Computed values

AsIrO8Tl2 (Cmmm, no. 65) | HSE06 hybrid DFT | net magnetic moment μ 0.17 Bohr magnetons per atom
CaCuLuS3 (Cmcm, no. 63) | MACE-MPA-0 (machine-learned potential) | lowest optical-branch frequency at the BZ center (negative for an imaginary mode) 58.21 cm⁻¹
Ga2S2SeTeZn (P1, no. 1), [001] axis strained uniaxially by -0.8% | SCAN+rVV10 | onset energy of strong light absorption (abs. coeff. 10/μm) 2.729 eV | reflectivity R(λ = 589 nm) 25.82 % | real refractive index (589 nm) 3.063 | optical constant k at λ = 589 nm 0.104 | real refractive index (193 nm) 2.120 | optical constant k at λ = 193 nm 2.167
GeNiPtSi (P4mm, no. 99) | PBEsol+DMFT | calculated band gap Eg 0.00 eV
Mg5Ni3O8 (R-3m), spins up-up-down | DFT-LDA | highest spin moment of any atom 1.514 μB | relative energy E_rel (ferromagnetic start = 0) 24.70 meV per Ni atom
As3B2Ga2Sb (P3m1, no. 156), (10-10) plane strained biaxially by -2% | PBEsol+D3(BJ) | N(E) within ~0.2 eV of EF 0.154 states/eV per atom
Co4N (tetracobalt nitride) (Pm-3m, no. 221), pressure: 12 GPa | PET-OMat-S (machine-learned potential) | cell volume per atom 9.8 Å³ per atom
CuFeHf2 (P4/mmm, no. 123) | HSE06 hybrid DFT | bulk modulus 153 GPa
CoGe4Pd2 (C2/m, no. 12) | r2SCAN meta-GGA | formation energy per atom -0.19 eV atom⁻¹
Cl6CsI (R-3, no. 148), (0001) plane strained biaxially by -3% | GGA-PBEsol | onset energy of strong light absorption (abs. coeff. 10/μm) 2.403 eV | reflectivity R(λ = 589 nm) 25.80 % | real refractive index (589 nm) 3.064 | optical constant k at λ = 589 nm 0.002 | real refractive index (193 nm) 1.402 | optical constant k at λ = 193 nm 0.000
HfMo4O16Zr (Pm, no. 6), (001) plane strained biaxially by -0.8% | HSE06 hybrid DFT | calculated band gap Eg 4.65 eV
VZr8 (I4/mmm, no. 139), under biaxial strain of +3% in the (001) plane, other dimensions fixed | GGA-PBEsol (remark: doubtful) | ΔE vs. the undeformed cell 22.04 meV atom⁻¹
Ag4AuCuNb2Te8 (I-4m2, no. 119) | PET-OMat-S (machine-learned potential) | cell volume per atom 32.1 Å³ per atom
Sc2VAsO8 (I-4), +2% uniaxial strain along [001], other dimensions held | r2SCAN meta-GGA | me* 3.47 m_0
Au2BiSr2 (P4/mbm, no. 127) | vdW-DF2 (remark: doubtful: it includes the strain energy of another functional's geometry) | formation energy per atom -0.85 eV atom⁻¹
Pb5SSeTe3 (R3m, no. 160) | r2SCAN meta-GGA | cell volume per atom 41.7 Å³ per atom
Fe2O5Y2 (P4_2/m, no. 84) | GGA-PBEsol | cell volume per atom 11.3 Å³ per atom
Pt2ZnSn4 (R-3m) | PET-OMAD-S (machine-learned potential) | cell volume per atom 21.4 Å³ per atom
La2Rh (R-3m, no. 166) | HSE06 hybrid DFT | calculated band gap Eg 0.00 eV
He (helium) (P6_3/mmc, no. 194) | r2SCAN+D4 (remark: doubtful: the cell may not be fully relaxed) | cell volume per atom 18.5 Å³ per atom
Al8W (I4/mmm, no. 139), (001) plane strained biaxially by +1% | DFT-LDA | cell volume per atom 15.5 Å³ per atom
Co3Nb2Ti4 (P-3m1, no. 164) | SevenNet-l3i5 (machine-learned potential) | second-order elastic constant C11 184.9 GPa | second-order elastic constant C12 107.1 GPa | second-order elastic constant C13 104.5 GPa | second-order elastic constant C33 245.6 GPa | second-order elastic constant C44 -12.87 GPa
Ru11Si5 (Pm-3m, no. 221) | r2SCAN meta-GGA | net magnetic moment μ 0.29 Bohr magnetons per atom
Be2P4PbSn (I-4, no. 82) | PET-OMAD-S (machine-learned potential) (remark: without LO-TO splitting) | highest-frequency Γ mode without LO–TO splitting 601 cm⁻¹